Calculated properties

Crystal  Symmetry  System  Functional  Remark  Result
h-ditungsten trinitride  -  under uniaxial strain of +2.4% in the [0001] direction  HSE06+D3(BJ)  -  DOS near E_F (about ±0.2 eV) 0.275 states/eV per atom; total energy per atom referenced to zero strain 2.621 meV/atom; σ_uniaxial (tensile > 0) 2.794 GPa
Al₆Ru₂W  Fmmm  -  r2SCAN  -  theoretical bandgap 0.0 eV
GaSc₄YN₆  P2/m  under uniaxial strain of +3% in the [100] direction  r2SCAN  -  volume per atom 12 A^3/atom
Tl₂SeCl₄Br₂  I4/mmm  under biaxial strain of +3% in the (001) plane  PBEsol  -  total energy per atom referenced to zero strain 3.463 meV/atom; ⟨σ_∥⟩ (tension positive) 0.661 GPa
silver antimony telluride  Cmmm  -  LDA  doubtful: it includes the strain energy of another functional's geometry  energy relative to the Amm2 phase 12.26 meV/atom
Mg₆NAsBi₂  Fm3̄m  -  MACE-MPA-0 (machine-learned potential)  -  bulk modulus 54 GPa
AlZnY  P6₃/mmc  -  BEEF-vdW  doubtful: the average over energy may be far from the value at the Fermi level itself, and can even change the other way  DOS near E_F (about ±0.2 eV) 0.604 states/eV per atom
PtLa₄O₈  Cmmm  -  r2SCAN+rVV10  doubtful  harmonic average of the effective mass of holes over crystal directions 8.423 mₑ
YRu  P63/mmc  -  HSE06  -  bulk modulus 107 GPa
InCuSb  F-43m  -  WC  -  DOS near E_F (about ±0.2 eV) 0.435 states/eV per atom
SnPb₆O₈  Fm3̄m  -  r2SCAN  -  volume per atom 18 A^3/atom
potassium pentaselenide  C2/m  -  HSE06  -  theoretical E_g^dir 1.918 eV; harmonic average of the effective mass of holes over crystal directions 0.503 mₑ
AgH₄C₂N₃Se₂  P2₁/c  in the AgH₄C₂N₃S₂ lattice  r2SCAN+D3(BJ)  -  harmonic average of the effective mass of holes over crystal directions 1.050 mₑ
V₃TiO₈  Pm  +2.4% shear, axes [100] and [010]  MACE-MPA-0 (machine-learned potential)  -  total energy per atom referenced to zero strain 0.558 meV/atom; shearing stress (τ) 0.439 GPa
Sc₂KBr₆  P3̄1m  -  PBEsol  -  DOS near E_F (about ±0.2 eV) 1.006 states/eV per atom
SnCo₂Ti  P4/mmm  under biaxial strain of -1% in the (001) plane  PBEsol  -  theoretical bandgap 0.0 eV